Simulation summary

clean Cu(111), reaction AlMe2(OiPr) → C5H12AlO* + H* (by C-H scission; AlMe2(OiPr) = isopropoxodimethylaluminium) at a full inhibitor layer of acetylacetone (enol) (bound by Hacac → C5H7O2* + ½ H2; 2.7 per nm²), lateral cell area 1.48 nm², under 10 Pa of gas
functional: transition-state theory on rev-vdW-DF2//r2SCAN+rVV10
remark: not checked against measurements; the inhibitors move aside, over an unknown barrier; with estimated vibrations
log10 of the site-normalised net rate (s⁻¹) at 150 °C, parallel reactions not considered: -12.1

hydroxylated hexagonal La2O3(0001) slab with a surface OH concentration of 10.0 nm⁻², reaction O-H* + RuO4 → O-RuO3(OH)*, lateral cell area 1.20 nm², under 10 Pa of gas
functional: transition-state theory on r2SCAN+rVV10
remark: this method missed its lab check on sticking probabilities; an electron probably moves on adsorption; its electronic state is in doubt; the product can fall back, so it assumes a further step that takes 1 s; the slab has a lower form; the surface has many forms, and lower ones may exist; with estimated vibrations
log10 of the site-normalised net rate (s⁻¹) at 150 °C, parallel reactions not considered: -6.0
log10 of the site-normalised net rate (s⁻¹) at 250 °C, parallel reactions not considered: -7.4
log10 of the site-normalised net rate (s⁻¹) at 350 °C, parallel reactions not considered: -8.4
log10 of the site-normalised net rate (s⁻¹) at 450 °C, parallel reactions not considered: -9.0

(110) face of tungsten with a half monolayer of atomic oxygen adsorbed in threefold hollow positions (2×1 periodicity), reaction Ru(EtCp)2 → C14H17Ru* + H* (by C-H scission, on the surface's metal atoms; Ru(EtCp)2 = bis(ethylcyclopentadienyl)ruthenium) at a full inhibitor layer of aniline (bound by aniline → C6H6N* + ½ H2; 3.5 per nm²), lateral cell area 1.70 nm², under 10 Pa of gas
functional: transition-state theory on rev-vdW-DF2//r2SCAN+rVV10
remark: not checked against measurements; an unconfirmed saddle; assumes that the H is carried off; the inhibitors move aside, over an unknown barrier; with estimated vibrations
log10 of the site-normalised net rate (s⁻¹) at 150 °C, parallel reactions not considered: -25.7
log10 of the site-normalised net rate (s⁻¹) at 250 °C, parallel reactions not considered: -20.9
log10 of the site-normalised net rate (s⁻¹) at 350 °C, parallel reactions not considered: -17.7

clean (100) surface of TiN, reaction RuCpEt(CO)2 → Ru(C5H5)(CO)2* + Et* (RuCpEt(CO)2 = dicarbonyl(cyclopentadienyl)(ethyl)ruthenium) at a full inhibitor layer of butanethiol (bound by BuSH → C4H9S* + ½ H2; 5.6 per nm²), less one molecule per cell,, lateral cell area 1.78 nm², under 10 Pa of gas
functional: transition-state theory on optB88-vdW//r2SCAN+rVV10
remark: not checked against measurements; from a constrained structure, not a true saddle; its electronic state is in doubt; the final products' energy is unknown; the inhibitors move aside, over an unknown barrier; the reference layer relaxed to a lower form; with estimated vibrations
log10 of the site-normalised net rate (s⁻¹) at 150 °C, parallel reactions not considered: -40.1
log10 of the site-normalised net rate (s⁻¹) at 250 °C, parallel reactions not considered: -32.5
log10 of the site-normalised net rate (s⁻¹) at 350 °C, parallel reactions not considered: -27.3

amorphous Si2N2O functionalized with NH2 at 1.7/nm², OH at 3.4/nm² and NH at 3.4/nm², reaction N-H* + Hf(NMe2)4 → N-Hf(NMe2)3* + HNMe2 (Hf(NMe2)4 = tetrakis(dimethylamido)hafnium) at a full inhibitor layer of (dimethylamino)trimethylsilane (bound by SiMe3(NMe2) + H* → SiC3H9* + C2H7N; 2.5 per nm²), lateral cell area 1.18 nm², under 10 Pa of gas
functional: transition-state theory on rev-vdW-DF2//r2SCAN+rVV10
remark: not checked against measurements; its edge-sharing tetrahedra may be unusually reactive; one patch of a glass that a learned potential made; the slab has a lower form; with estimated vibrations
log10 of the site-normalised net rate (s⁻¹) at 150 °C, parallel reactions not considered: -29.7
log10 of the site-normalised net rate (s⁻¹) at 250 °C, parallel reactions not considered: -25.7
log10 of the site-normalised net rate (s⁻¹) at 350 °C, parallel reactions not considered: -23.1

methylated amorphous SiO2 (a model of SiOCH), with 2.8 Si-CH3 and 1.4 OH per nm², carrying the product of O-H* + Mo(PhEt)2 → O-Mo(PhEt)(PhEt·H)*, reaction Mo(PhEt)(PhEt·H)* + H2 → MoH(PhEt)(PhEt·H)* + H* (with that H on an atom that held the fragment), lateral cell area 1.45 nm², under 10 Pa of gas
functional: transition-state theory on ωB97M-V//r2SCAN+rVV10
remark: not checked against measurements; a by-product's leaving isn't counted; a lower path may exist; a product has no bond to the surface, and might desorb; one patch of a glass that a learned potential made; other bonds change too; the precursor's own reaction is doubtful; the product can fall back, so it assumes a further step that takes 1 s; the slab may have a lower form; with estimated vibrations
log10 of the site-normalised net rate (s⁻¹) at 150 °C, parallel reactions not considered: -13.5
log10 of the site-normalised net rate (s⁻¹) at 250 °C, parallel reactions not considered: -10.7
log10 of the site-normalised net rate (s⁻¹) at 350 °C, parallel reactions not considered: -10.6
log10 of the site-normalised net rate (s⁻¹) at 450 °C, parallel reactions not considered: -10.8

OH-terminated amorphous HfO2 (6.7 OH nm⁻²), reaction O-H* + LaCp3 → O-La(C5H5)2* + CpH (LaCp3 = tris(cyclopentadienyl)lanthanum) at a full inhibitor layer of butanethiol (bound by BuSH + OH* → C4H9S* + H2O; 3.3 per nm²), lateral cell area 1.19 nm², under 10 Pa of gas
functional: transition-state theory on HSE06-D3(BJ)//r2SCAN+rVV10
remark: not checked against measurements; one patch of a glass that a learned potential made; the inhibitors move aside, over an unknown barrier; with estimated vibrations
log10 of the site-normalised net rate (s⁻¹) at 150 °C, parallel reactions not considered: -10.2
log10 of the site-normalised net rate (s⁻¹) at 250 °C, parallel reactions not considered: -8.6
log10 of the site-normalised net rate (s⁻¹) at 350 °C, parallel reactions not considered: -7.6

bare Ru(0001), reaction Cu(hfac)2 → C10HCuF12O4* + H* (by C-H scission; Cu(hfac)2 = bis(hexafluoroacetylacetonato)copper), 1.57 nm² cell, gas at 10 Pa
functional: transition-state theory on optB88-vdW//r2SCAN+rVV10
remark: r2SCAN+rVV10 missed its lab check on sticking probabilities; assumes that the H is carried off; crowded by its periodic images; the adsorbed molecule has a nearly broken bond
log10 of the site-normalised net rate (s⁻¹) at 150 °C, parallel reactions not considered: -3.3
log10 of the site-normalised net rate (s⁻¹) at 250 °C, parallel reactions not considered: -0.1
log10 of the site-normalised net rate (s⁻¹) at 350 °C, parallel reactions not considered: 2.1
log10 of the site-normalised net rate (s⁻¹) at 450 °C, parallel reactions not considered: 3.5

a-Si3N4 with 4.3 NH2/nm² and 4.3 NH/nm², reaction N-H* + Hf(NMe2)4 → N-Hf(NMe2)3* + HNMe2 (Hf(NMe2)4 = tetrakis(dimethylamido)hafnium) at a full inhibitor layer of 1,2-ethanedithiol (bound by ethanedithiol + NH2* → C2H5S2* + NH3; 3.4 per nm²), lateral cell area 1.16 nm², under 10 Pa of gas
functional: transition-state theory on r2SCAN+rVV10
remark: not checked against measurements; an unconfirmed saddle; its edge-sharing tetrahedra may be unusually reactive; one patch of a glass that a learned potential made; the reference layer relaxed to a lower form; the separated products may be too high; the slab has a lower form; with estimated vibrations
log10 of the site-normalised net rate (s⁻¹) at 150 °C, parallel reactions not considered: -22.2
log10 of the site-normalised net rate (s⁻¹) at 250 °C, parallel reactions not considered: -19.3
log10 of the site-normalised net rate (s⁻¹) at 350 °C, parallel reactions not considered: -17.2

amorphous RuO2 film on Ru(0001) bearing 3.8 OH/nm² (model of the native oxide on Ru), reaction C5H7O2* + H2O → Hacac + OH* at a full inhibitor layer of acetylacetone (enol) (bound by Hacac + OH* → C5H7O2* + H2O; 2.5 per nm²), lateral cell area 1.57 nm², under 10 Pa of gas
functional: transition-state theory on rev-vdW-DF2//r2SCAN+rVV10
remark: r2SCAN+rVV10 missed its lab check on layers' densities and losses; a higher saddle may lie on the way; a structure isn't fully relaxed; an unconfirmed saddle; its electronic state is in doubt; one patch of a glass that a learned potential made; the loss may only thin the layer; the saddle covers only an earlier part of the step
log10 of the site-normalised net rate (s⁻¹) at 150 °C, parallel reactions not considered: -1.7
log10 of the site-normalised net rate (s⁻¹) at 250 °C, parallel reactions not considered: -1.2
log10 of the site-normalised net rate (s⁻¹) at 350 °C, parallel reactions not considered: -0.8
log10 of the site-normalised net rate (s⁻¹) at 450 °C, parallel reactions not considered: -0.5

(110) face of molybdenum with a half monolayer of atomic oxygen adsorbed in threefold hollow positions (2×1 periodicity), reaction Hf(NMe2)4 → C8H23HfN4* + H* (by C-H scission, on the surface's metal atoms; Hf(NMe2)4 = tetrakis(dimethylamido)hafnium) at a full inhibitor layer of aniline (bound by aniline → C6H6N* + ½ H2; 3.9 per nm²), lateral cell area 1.82 nm², under 10 Pa of gas
functional: transition-state theory on rev-vdW-DF2//r2SCAN+rVV10
remark: not checked against measurements; a product has no bond to the surface, and might desorb; assumes that the H is carried off; the inhibitors move aside, over an unknown barrier; with estimated vibrations
log10 of the site-normalised net rate (s⁻¹) at 150 °C, parallel reactions not considered: -20.1
log10 of the site-normalised net rate (s⁻¹) at 250 °C, parallel reactions not considered: -17.7
log10 of the site-normalised net rate (s⁻¹) at 350 °C, parallel reactions not considered: -16.0

bare Si-Co-Si-terminated CoSi2(111) surface, reaction MoO2Cl2 → MoO2Cl* + Cl* at a full inhibitor layer of butanethiol (bound by BuSH → C4H9S* + H*; 3.6 per nm²), less one molecule per cell,, lateral cell area 1.10 nm², under 10 Pa of gas
functional: transition-state theory on r2SCAN+rVV10
remark: not checked against measurements; the product can fall back, so it assumes a further step that takes 1 s; with estimated vibrations
log10 of the site-normalised net rate (s⁻¹) at 250 °C, parallel reactions not considered: -1.5
log10 of the site-normalised net rate (s⁻¹) at 400 °C, parallel reactions not considered: -1.1
log10 of the site-normalised net rate (s⁻¹) at 550 °C, parallel reactions not considered: -1.6

hydroxylated rutile SnO2(110) (4.7 terminal and 4.7 bridging OH per nm²), reaction O-H* + HfCl4 → O-HfCl3* + HCl at a full inhibitor layer of (dimethylamino)trimethylsilane (bound by SiMe3(NMe2) + H* → SiC3H9* + C2H7N; 2.3 per nm²), lateral cell area 1.29 nm², under 10 Pa of gas
functional: transition-state theory on HSE06-D3(BJ)//r2SCAN+rVV10
remark: not checked against measurements; from a constrained structure, not a true saddle; sensitive to the slab's thickness; with estimated vibrations
log10 of the site-normalised net rate (s⁻¹) at 150 °C, parallel reactions not considered: -15.1
log10 of the site-normalised net rate (s⁻¹) at 250 °C, parallel reactions not considered: -12.4
log10 of the site-normalised net rate (s⁻¹) at 350 °C, parallel reactions not considered: -10.5

(2×1)-reconstructed Si(100) with each dimer capped by one NH2 and one H (NH2 groups all on the same side of the row), reaction Si-H* + HfCl4 → Si-HfCl3* + HCl, lateral cell area 1.18 nm², under 10 Pa of gas
functional: transition-state theory on ωB97M-V//r2SCAN+rVV10
remark: r2SCAN+rVV10 missed its lab check on sticking probabilities; with estimated vibrations
log10 of the site-normalised net rate (s⁻¹) at 150 °C, parallel reactions not considered: -16.7
log10 of the site-normalised net rate (s⁻¹) at 250 °C, parallel reactions not considered: -10.8
log10 of the site-normalised net rate (s⁻¹) at 350 °C, parallel reactions not considered: -6.7
log10 of the site-normalised net rate (s⁻¹) at 450 °C, parallel reactions not considered: -4.7

OH-terminated amorphous Al2O3 (7.2 OH nm⁻²), reaction O-[C6H12BO2]* + MoCl5 → O-MoCl4* + [C6H12BO2]Cl at a full inhibitor layer of pinacolborane (bound by HBpin + H* → BC6H12O2* + H2; 2.7 per nm²), less one molecule per cell,, lateral cell area 1.11 nm², under 10 Pa of gas
functional: transition-state theory on rev-vdW-DF2//r2SCAN+rVV10
remark: not checked against measurements; an unconfirmed saddle; one patch of a glass that a learned potential made; the slab has a lower form; with estimated vibrations
log10 of the site-normalised net rate (s⁻¹) at 250 °C, parallel reactions not considered: -0.7
log10 of the site-normalised net rate (s⁻¹) at 400 °C, parallel reactions not considered: -0.8
log10 of the site-normalised net rate (s⁻¹) at 550 °C, parallel reactions not considered: -0.9

hydroxylated m-ZrO2(-111) slab carrying 4.5 bridging OH per nm², reaction Ru(C6H6)(chd) → Ru(C6H6)* + chd (Ru(C6H6)(chd) = (benzene)(1,3-cyclohexadiene)ruthenium), lateral cell area 1.33 nm², under 10 Pa of gas
functional: transition-state theory on ωB97M-V//r2SCAN+rVV10
remark: r2SCAN+rVV10 missed its lab check on sticking probabilities; a lower path may exist
log10 of the site-normalised net rate (s⁻¹) at 150 °C, parallel reactions not considered: -14.7
log10 of the site-normalised net rate (s⁻¹) at 250 °C, parallel reactions not considered: -12.2
log10 of the site-normalised net rate (s⁻¹) at 350 °C, parallel reactions not considered: -10.4
log10 of the site-normalised net rate (s⁻¹) at 450 °C, parallel reactions not considered: -9.1